Computed values

c-Si, ($\mathrm{Te_{Si}}$ + $\mathrm{B_{Si}}$) complex, lowest formation energy configuration for each q | r²SCAN | trace of the relaxation volume tensor for q = +1, E$_{F}$ at the VBM -3.2 Å³ | relaxation volume at charge +1, Fermi level at the bottom of the conduction band -6.0 Å³ | ∂E^f/∂ε$_{biax}$, (001) plane, tensile ε > 0, q = +1, E$_{F}$ = VBM 24 meV/% | lowest slope of formation energy vs. tensile strain among defect orientations, uniaxial stress along [110], charge +1, Fermi level at the valence band maximum 4 meV/% | strain coefficient of the formation energy (tension positive) for uniaxial loading along [110] with free lateral relaxation, most positive over orientations, charge +1, Fermi level at E$_{V}$ 19 meV/%
4H-SiC, $\mathrm{P_{C}}$, lowest formation energy configuration for each q | DD-r²SCAN (remark: not checked against measurements) | trace of the relaxation volume tensor for q = +1, E$_{F}$ at the VBM 11.6 Å³ | relaxation volume at charge +1, Fermi level at the bottom of the conduction band 12.1 Å³ | ∂E^f/∂ε$_{biax}$, (001) plane, tensile ε > 0, q = +1, E$_{F}$ = VBM -343 meV/% | rate of change of formation energy with axial tensile strain, stress applied along [100] only, charge +1, electron chemical potential at the valence band maximum -137 meV/%
ferroelectric orthorhombic HfO$_{2}$, ($\mathrm{O_{i}}$ + $\mathrm{Si_{Hf}}$) complex, lowest formation energy configuration for each q | r²SCAN (remark: not checked against measurements) | trace of the relaxation volume tensor for q = +1, E$_{F}$ at the VBM 4.7 Å³ | relaxation volume at charge +1, Fermi level at the bottom of the conduction band 6.5 Å³